First-principles data

The Re_Mo defect (site 1 of 3) in ordered W0.25Mo0.75S1.25Se0.75 in Cm (substituted fraction x = 1/6) was studied in r²SCAN+rVV10, where its substitution energy equals 1.86 eV. Within PET-OMat-S (machine-learned potential), the Cd_Li defect in LiO6SbZn3 in R-3c (substituted fraction x = 1/4) is found to have a substitution energy of 3.32 eV. The Ni_Pt defect in Al2CuPt in P4mm (substituted fraction x = 1/8) was studied in PBEsol, where its substitution energy equals 0.60 eV. The Mg_Sc defect in Ge3La3Sc in P-6m2 (substituted fraction x = 1/4) was studied in PBE, where its substitution energy equals -0.08 eV.